Computed values

Task: estimate the r2SCAN+rVV10 result for TaWS2Se2 (Pm).
Answer: N(E) within ~0.2 eV of E_F 0.416 states/eV per atom

Q: What does r²SCAN give for LaThRu6B4 (P6/mmm)?
A: The Debye temperature (elastic) is 440.1 K.

Q: What does DFT-LDA give for the (001) surface of rock-salt ZrN (Fm-3m) (4.6 Å film)?
A: The N(E) within ~0.2 eV of E_F is 0.498 states/eV per atom.

Task: estimate the PET-OMAD-S (machine-learned potential) result for NbO8TaW2 (#35).
Answer: bulk modulus 261 GPa

Task: estimate the PBEsol+D3(BJ) result for Cu3Sn (#194).
Answer: N(E) within ~0.4 eV of E_F 0.267 states/eV per atom

Q: What does GGA-PBEsol give for the BiIn2Sb(010) surface (#11) (9.7-Å-thick slab)?
A: The work function is 4.09 eV.

Task: estimate the GGA-PBEsol result for TaMoCo2 (Cmmm).
Answer: lattice parameter along the a axis 5.348 Å, unit cell dimension b 7.248 Å and c-axis lattice parameter 2.693 Å

Task: estimate the r²SCAN result for As4FeLi4Mn3O16 (#6) (remark: not the ground state).
Answer: net magnetization 0.68 μB per atom

Task: estimate the revPBE result for As(Te) in BF4InTe (#216) (1/4 substitution) (remark: doubtful: the average over energy may be far from the value at the Fermi level itself, and can even change the other way).
Answer: N(E) within ~0.4 eV of E_F 0.267 states/eV per atom

Q: What does GGA-PBE give for the (100) surface of TiVGeSi3 (C2) (8.3 Å film)?
A: The surface energy per unit area is 1.71 J m-2.

Q: What does rev-vdW-DF2 give for a 2D sheet of BP (#42) (1 monolayer)?
A: The cleavage energy is 0.32 J m-2.

Task: estimate the PET-MAD-S 1.6+D3(BJ) (machine-learned potential) result for a 2D sheet of ordered W0.5Mo0.5S2 (#12) (1 monolayer).
Answer: cleavage energy 0.48 J m-2

Task: estimate the DFT-LDA result for the ordered Ga0.25Al0.75As(11-20) surface (#160) (8.0-Å-thick slab).
Answer: VBM depth below vacuum 5.44 eV

Task: estimate the PET-OMat-S (machine-learned potential) result for Ti(Nb) in C3HfNbW2 (#160) (1/4 substitution).
Answer: energy of substitution -0.15 eV

Q: What does GGA-PBE give for a 2D sheet of Hf2S3Se4Sn2Te?
A: The CBM depth below vacuum is 5.72 eV.

Q: What does HSE give for MgO3Ti (#155)?
A: The computed energy band gap is 4.35 eV.
As measured, MgO3Ti (R-3) has a band gap of 3.7 eV (298 K).

Q: What does DFT-LDA give for the (100) surface of C49 TiSi2 (Cmcm) (7.0 Å film)?
A: The work function is 4.46 eV.
As measured, TiSi2 (Fddd) has a work function of 3.95 eV.

Q: What does GGA-PBEsol give for ordered PtAl0.25Ga1.75 (#215) (remark: doubtful)?
A: The N(E) within ~0.4 eV of E_F is 0.339 states/eV per atom.

Task: estimate the MACE-MPA-0 (machine-learned potential) result for neutral Sb(As) in AsRuSb (#31) (-1% biaxial epitaxial strain on (010) (ordered-phase indexing), 24-atom simulation cell, elemental phases as reference).
Answer: defect formation enthalpy ΔH_f 0.43 eV

Task: estimate the r²SCAN result for neutral v(Co) in CoCr2O4 spinel (28-atom simulation cell).
Answer: cell spin magnetic moment 13 μB and largest single-site spin moment (m_max) 2.756 μB

Q: What does PBE+D3(BJ) give for As(Te) (next to 3 W) in NbSe3TeW (#6) (1/4 substitution)?
A: The N(E) within ~0.4 eV of E_F is 0.535 states/eV per atom.

Task: estimate the HSE result for a sheet of Ge4Te3Se.
Answer: CBM depth below vacuum 3.30 eV

Q: What does HSEsol give for ordered Hf0.5Ti0.5O2 (#7)?
A: The computed energy band gap is 4.46 eV.
As measured, Hf0.5Ti0.5O2 (orthorhombic, Pbcn) has an optical gap of 3.42 eV (film, annealed, indirect allowed transition, XPS Hf:Ti 0.38:0.62, optical absorption).

Task: estimate the GGA-PBE result for the IrO4W(001) surface (#14) (7.8-Å-thick slab).
Answer: surface energy per unit area 1.09 J m-2

Task: estimate the PBE+D3(BJ) result for a sheet of Zr2Se3S3 (Pm) (1 layer) (remark: doubtful).
Answer: CBM effective mass 0.52 m₀

Task: estimate the PET-MAD-S 1.6 (machine-learned potential) result for BLiSe2 (#156).
Answer: volume per atom 18.4 Å³ per atom

Q: What does HSE06@PBE give for AlO3Y (#155)?
A: The computed energy band gap is 6.04 eV.

Task: estimate the GGA-PBE result for Ba2SrTi3O9 (P4mm).
Answer: lattice parameter along the a axis 3.973 Å and c-axis lattice parameter 12.34 Å

Q: What does PET-OMAD-S+D3(BJ) (machine-learned potential) give for As2In6P3Sb (#157)?
A: The v_L (polycrystal) is 4.152 km s⁻¹, the v_t (polycrystal) is 2.123 km s⁻¹ and the Debye temperature (elastic) is 236.4 K.

Task: estimate the revPBE+D3(BJ) result for CuSe (#129) (remark: doubtful: it includes the strain energy of another functional's geometry).
Answer: formation energy from the elements 0.02 eV/atom
In experiments on CuSe (P63/mmc), the formation enthalpy is -39.5 kJ/mol (298 K).

Task: estimate the GGA-PBE result for NiAs-type TeZr.
Answer: computed energy band gap 0.00 eV

Q: What does GGA-PBEsol give for Mo(Nb) (3-fold site) in N3NbTa2 (#143) (1/6 substitution)?
A: The N(E) within ~0.4 eV of E_F is 0.165 states/eV per atom.